Calculations on a Ga atom (bonded to 5 O; 3.72 Å from the defect) at an O vacancy holding one H (charge -1; as H on metal; the missing O was bonded to 1 In and 2 Zn; nearest metals Zn at 1.7 Å, Zn at 1.9 Å, In at 2.3 Å, Ga at 3.3 Å and Ga at 3.7 Å) in amorphous In-Ga-Zn oxide (In:Ga:Zn = 1:2:1) with r²SCAN (remark: not checked against measurements; a learned potential made the glass; metals trap two of the electrons, and in HSE06 such forms are almost never as stable as charge +1; without the cell's charged background, about 0.2 eV higher per unit of positive charge; with the core hole its sign may differ) yield a Ga 1s XPS binding energy shift (initial-state approximation) referenced to the mean of all Ga sites in the defect-free film of 0.11 eV and a Ga 1s binding energy shift in the initial-state approximation, relative to the same atom without the defect of 0.19 eV.

Calculations on the band of the antisymmetric Ge-Si stretch of SiH bonded to two Ge and Si (mixed with the motion of the slab's own bonds; one mode per cell) at the reacting site after the step SiH2* → SiH* + H* (bridging neighbouring atoms of two dimers in one row (Ge and Ge)) on otherwise clean Si(001)-2×1, with its top layer of Ge (2.4 nm² cell) with rev-vdW-DF2 (remark: not checked against measurements; the product may have lower forms) yield an IIR per cell (E ⊥ surface) of 0.0 km/mol.

With HSE06 (partly with r2SCAN force constants) + T-matrix and Boltzmann transport, we obtain for Se on O's site in ZnInGaO4 (R3m) (ordered model, (1 Ga + 3 Zn)-coordinated O site, neutral, 1e20 defects/cm³) (remark: the same calculation in r2SCAN missed its lab check; the real, disordered material conducts heat much less well) a mean phonon-defect scattering rate τ⁻¹ at 0.5 THz from the force-constant perturbation VK alone of 0.0066 ns⁻¹ and a mean phonon-defect scattering rate τ⁻¹ at 1.5 THz from the force-constant perturbation VK alone of 1.4 ns⁻¹.

With r2SCAN with half a core hole, we obtain for an O atom (neighbours Ga at 1.85 Å (which has 4 O), In at 2.10 Å (5 O), In at 2.16 Å (5 O)) in amorphous In-Ga oxide (In:Ga = 1:2) (defect-free, quenched sample 5, 1 eV broadening, energy scale calibrated to ZnO's measured peak) (remark: not checked against measurements; a learned potential made the glass) a σ_peak (O K-edge absorption, 1st of 4 peaks) of 1.15 Mb, a σ_abs at O K-edge peak 2 of 4 of 1.09 Mb, a photoabsorption cross-section σ at the 3rd of 4 O K-edge peaks of 0.82 Mb and an oxygen K-edge X-ray absorption cross section at peak 4 of 4 of 0.44 Mb.

With rev-vdW-DF2, we obtain for CH3CH(CH3)CH3 on the Al-terminated (110) surface of D0₂₃ ZrAl3 a change in zero-point vibrational energy (ZPVE) upon adsorption of 0.01 eV, a net QTAIM charge on the adsorbate of -0.08 e, a change in work function due to adsorption of one adsorbate per 1.47 nm² of -0.05 eV and a wavenumber of the stiffest harmonic adsorbate mode of 2991 1/cm.

With transition-state theory on r2SCAN+rVV10 with RPBE's prefactor, we obtain for a single Sn atom adsorbed at an A-type, square-microfaceted step of Ni(111) (remark: this method missed its lab check on barriers) a jump rate per path parallel to the step at its foot, 25 °C of 4.5e+07 s⁻¹, a jump rate per path parallel to the step at its foot, 100 °C of 3.9e+08 s⁻¹, a jump rate per path parallel to the step at its foot, 250 °C of 4.6e+09 s⁻¹ and a jump rate per path parallel to the step at its foot, 400 °C of 1.8e+10 s⁻¹.

With LAK on r2SCAN geometries, we obtain for an In atom (bonded to 6 O at 2.09 to 2.51 Å) in amorphous In-Zn-O with In:Zn = 1:1 (defect-free, quenched sample 5) (remark: such values missed their lab check, which had only other elements; a learned potential made the glass) a ¹¹⁵In NMR quadrupolar coupling parameter C_Q of 243 MHz.

Calculations on Ni(CH3CH(CH2)NCHCHNCH(CH3)CH3)(iPr-dad) adsorbed on Al-terminated NiAl(100) (iPr-dad: 1,4-diisopropyl-1,4-diazabutadiene) with rev-vdW-DF2 yield a maximum Ni–C bond distance in the adsorbate of 2.02 Å.

Calculations on Al substituting for Co at the coincidence interface of Si-terminated CoSi2(111) with bcc Ta(110) (one solute atom per 1.22 nm², matched at 5:8 surface cells, rotated by 24.7°, Ta strained by 0.5% and -1.5%) with RPBE (remark: not checked against measurements; an idealized interface, with no sites tried inside the Ta) yield an E_seg at the most stable segregation site, relative to a substitutional site in bulk CoSi2 (negative if bound) of -0.77 eV.

Calculations on a substitutional As impurity at the Se site (AsSe) in ordered Mg0.5Zn0.5Se (P-4m2) (an ordered alloy) with r2SCAN+rVV10 yield a Bader charge of the As atom in charge state +4 of 0.27 e, a Bader charge of the As atom in charge state +2 of -0.47 e, a Bader charge of the As atom in charge state 0 of -1.09 e and a Bader charge of the As atom in charge state -1 of -1.49 e.

Calculations on LiF (Fm-3m) (in shear on (111) along [11-2], other stresses relaxed) with GGA-PBEsol yield a Cauchy shear stress at 1.4% shear strain of 0.66 GPa, a Cauchy shear stress at 3.5% shear strain of 1.65 GPa, a Cauchy shear stress at 7% shear strain of 3.30 GPa, a Cauchy shear stress at 10.5% shear strain of 4.87 GPa, a Cauchy shear stress at 14% shear strain of 6.29 GPa and a Cauchy shear stress at 17.5% shear strain of 7.53 GPa.

With r2SCAN+rVV10, we obtain for zb-AlN:Ca,Sn with Ca on 4.17% and Sn on 4.17% of cation sites (stress-free, one quasi-random Al44Ca2Sn2N48 cell) a mean net Bader charge of Al of 2.49 e, a mean net Bader charge of Sn of 1.98 e, a mean net Bader charge of Ca of 1.40 e and a mean net Bader charge of N of -2.42 e.

Calculations on the aqueous equilibrium [Fe(C5H7O2)(H2O)4]⁺ ⇌ [Fe(C5H7O2)(OH)(H2O)2] + H2O + H⁺ (ligand, in any protonation state: acetylacetonate) with ωB97M-V/C-PCM//B3LYP-D4 with no outer waters and a literature proton hydration energy (remark: the same calculation in ωB97M-V/SMD missed its lab check) yield an acid dissociation constant (pKa) at 25 °C of 9.9.

Calculations on a free-standing (100) film of 6 cation layers cut from polar orthorhombic (Pca21) ZrO2 (polar axis c, 1×2 cell, bare, doped with 1 Mg for Zr and 1 O vacancy per 51 Å² cell, dopants in the outermost cation layer) with r2SCAN on r2SCAN+rVV10 geometries (remark: the same calculation in r2SCAN+rVV10 missed its lab check; the doped film is only metastable; the doped film is only metastable with the dopants in the middle; includes a rearrangement of a face with the dopants in the middle) yield a segregation energy from the film center, negative if favorable of -1.201 eV per Mg.

With r²SCAN, we obtain for the recoil ejection of GeF from the surface of initially bare Ge(100), with buckled dimers (p(2×2)), then modified (added F: 6.3 per nm²) (kick along the outward normal to the group GeF as a whole, which has 3 Ge-Ge bonds to the surface and whose Ge lies 1.64 Å below the highest atom, 1.28 nm² cell at 0 K) (remark: this method missed its lab check on differences between elements' cohesive energies) a neutral GeF removal energy at frozen geometry of 4.71 eV.

With HISS, we obtain for the Si vacancy complexed with a substitutional Sb impurity at the Si site (VSi–SbSi) in zinc blende Si0.5Ge0.5 (an ordered alloy, net spin 1 μB at charge 0 and 2 μB at charge -1) (remark: the same atoms are lower as another defect; the spin is unsure; this method missed its lab check) a (-/0) level relative to the valence band maximum of 0.65 eV and a (-/0) level's depth below the conduction band minimum of 0.70 eV.

With r²SCAN, we obtain for a substitutional C impurity at the Si site complexed with a substitutional B impurity at the Si site (CSi–BSi) in β-Si3N4 (net spin 2 μB at charge +1 and 1 μB at charge 0, in a metastable form at charge 0) a total mass-weighted distortion ΔQ (+1/0) of 1.31 amu^½ Å and a maximum ionic displacement between the +1 and 0 charge states of 0.22 Å.

Calculations on the transition state for the gas-phase protolysis reaction Ir(OH)3F3 + H2O → Ir(OH)4F2 + HF (quartet path) with ωB97X-D3(BJ) yield a forming H–F bond length of 0.99 Å and a Mayer bond order of the incipient H···F bond of 0.76.

Calculations on the etch step SOCl2(g) → Cl (on 1 Ga) + SOCl (on 1 Ga and 1 N) (SOCl2 breaking its S-Cl bond) on bare GaN(10-10) (0.99 nm² cell) with r2SCAN+rVV10 (remark: a lower product lies off this path) yield a Δμ⊥ per cell (initial surface → adsorbed products, outward positive) of -0.28 e Å.

With HSE06 (partly with r2SCAN force constants) + T-matrix and Boltzmann transport, we obtain for interstitial As in wurtzite AlN (P63mc) (neutral, 1 unpaired electron, 1e20 defects/cm³) (remark: the same calculation in r2SCAN missed its lab check; leaves out scattering by the defect's spin or reorientation) a phonon thermal conductivity normal to the c-axis at 300 K of 98.9 W/m-K and a κL ∥ c at 300 K of 103 W/m-K.

Calculations on polar o-ZrO2 co-doped on the cation sublattice with Ba (3.12%) and Mo (3.12%) (stress-free, one quasi-random Zr30BaMoO64 cell) with LDA yield an average clamped static dielectric constant of 27.2, a clamped static relative permittivity along a (long axis) of 23.3, a low-frequency dielectric constant along [010], clamped cell of 29.8 and a static dielectric constant along the polar c axis at fixed strain of 28.5.

Calculations on a substitutional N impurity at the O site (NO) in polar orthorhombic HfO2 (Pca21) (on the O site with 3 Hf neighbours at a mean 2.10 Å, net spin 1 μB at charge +2 and 0 μB at charge +1, in a metastable form at charge +1) with r²SCAN (remark: such values missed their lab check) yield a 0 K emission peak width (FWHM) for capture of a CBM electron by the +2 charge state of 0.53 eV.

With r2SCAN with half a core hole, we obtain for an O atom (of a hydroxyl; neighbours In at 2.09 Å (which has 5 O), In at 2.28 Å (6 O); H at 0.977 Å; 0.98 Å from the defect) at interstitial H (charge +1; as a hydroxyl; nearest metals In at 2.4 Å, In at 2.6 Å, Ga at 2.7 Å, In at 3.1 Å and In at 3.3 Å) in amorphous oxide with a metal composition of In:Ga:Zn = 2:2:1 (1 eV broadening, energy scale calibrated to ZnO's measured peak) (remark: such values missed their lab check; a learned potential made the glass; includes a lasting rearrangement of the glass) an oxygen K-edge XAS onset (0.25 Mb cross-section threshold) of 532.42 eV, a center of gravity of the O K-edge absorption from 528 to 548 eV of 539.94 eV, an energy of the 1st of 3 peaks in the oxygen K-edge X-ray absorption spectrum of 538.4 eV, an energy of the 2nd of 3 maxima in the oxygen K-edge X-ray absorption spectrum of 540.6 eV and a hν at O K-edge XAS peak 3 of 3 of 546.7 eV.

With RPBE//r2SCAN+rVV10, we obtain for the removal of one surface atom as SiO(g) on rearranged form of bare C54-TiSi2(001), after adsorbing 15.3 O per nm² (1.57 nm² cell) (remark: not checked against measurements; a rebuilt layer, which a real surface needn't reach; an upper bound; r2SCAN+rVV10's magnetism here may be an artefact) a removal energy at the easiest site found, with any ligands taken from the surface of 4.11 eV.